DFT results

When Ca2MoO5 (C2) is calculated with HSE06, the d_min(Ca–first shell) is 2.271 Å and the maximum distance from Ca to its first-shell neighbors is 2.640 Å. We ran r2SCAN on CuCa2F8 (C2/m, #12) ((010) plane strained biaxially by +3%) (remark: doubtful) and found that its d_min(Ca–first shell) is 2.268 Å. We ran r2SCAN on Bi4Ca4O8IBr3 (Cm, #8) and found that its d_min(Ca–first shell) is 2.321 Å and its maximum distance from Ca to its first-shell neighbors is 2.340 Å. When V2CaO6 (C2/m, #12) is calculated with r2SCAN, the d_min(Ca–first shell) is 2.329 Å and the maximum distance from Ca to its first-shell neighbors is 2.357 Å. When NbBiCa2O6 (C2/m, #12) is calculated with HSE06, the d_min(Ca–first shell) is 2.329 Å and the maximum distance from Ca to its first-shell neighbors is 2.412 Å. When CaOF (C2/m, #12) is calculated with HSE06, the d_min(Ca–first shell) is 2.343 Å and the maximum distance from Ca to its first-shell neighbors is 2.433 Å. We ran PBEsol on MnCa2S3 (C2/m, #12) and found that its d_min(Ca–first shell) is 2.780 Å and its maximum distance from Ca to its first-shell neighbors is 2.788 Å. When Al4Pd2CaSrSi2 (C2, #5) is calculated with r2SCAN, the d_min(Ca–first shell) is 3.169 Å and the maximum distance from Ca to its first-shell neighbors is 3.583 Å.